Calculated properties

Mg2Sn2PAs3 [C2], Ga substituting for Sn, 1 in 8 by r2SCAN → lattice constant a 13.18 Å, lattice constant b 6.026 Å, lattice constant c 5.999 Å, mean distance from the doped site to its 4 nearest neighbours 2.446 Å, change in volume per atom -1.363 %
Zn4SSe3 [P3m1] by r2SCAN → lattice constant a 3.951 Å, lattice constant c 12.98 Å
BeAg2SiTe4 [I-4], gold-on-silver substitution (AuAg) (site 1 of 2), 1 in 16 by r2SCAN → lattice constant a 6.252 Å, lattice constant c 11.47 Å, mean distance from the doped site to its 4 nearest neighbours 2.742 Å, change in volume per atom -0.131 %
Nb3Si2 [P4/mbm], platinum-on-silicon substitution (PtSi), 1 in 12 by r2SCAN → lattice constant a 6.756 Å, lattice constant c 3.512 Å, mean distance from the doped site to its 9 nearest neighbours 2.691 Å, change in volume per atom 0.927 %